1. (NH2 + H)/AlN(10-10) at full coverage (one NH2 atop each surface Al, one H atop each surface N), band of the Al-N stretch of NH2 bonded to Al (mixed with the rock of NH2 bonded to Al; motion of the slab's own bonds; the higher in wavenumber of 2 such; one mode per cell) at the reacting site before the step N-H* + MoO2Cl2 → N-MoO2Cl* + HCl, 0.9 nm² cell: GGA-PBEsol harmonic wavenumber 750 cm-1
2. amorphous SiO2 slab bearing 4.1 OH per square nanometer of surface, band of the rock of CH2 bonded to C and Si (mixed with the rock of CH3 bonded to C; one mode per cell) at the reacting site after the step O-H* + Si(nPr)Cl3 → O-Si(nPr)Cl2* + HCl, 1.5 nm² cell: GGA-PBEsol (remark: such values missed their lab check in r2SCAN+rVV10; one small patch, and a learned potential made the glass; the product may have lower forms) harmonic wavenumber 784 cm-1
3. diamond cubic Si [Fd-3m], C on Si's site next to interstitial H, charge -1, C3v symmetry, local vibrational mode: the 2nd highest of 4, a bend or wag of H across its bond to C, 2-fold degenerate: PBEsol at r2SCAN's lattice harmonic wavenumber (64-site cell, one k-point) 941 cm-1
4. amorphous HfO2 slab bearing 6.7 OH per square nanometer of surface, band of the bend of OH bonded to two Hf (the 3rd highest in wavenumber of 5 such; 3 modes per cell), 1.2 nm² cell: r2SCAN+rVV10 (remark: such values missed their lab check in r2SCAN+rVV10; one small patch, and a learned potential made the glass) harmonic wavenumber (intensity-weighted mean) 801 cm-1, harmonic wavenumber with D in place of H 604 cm-1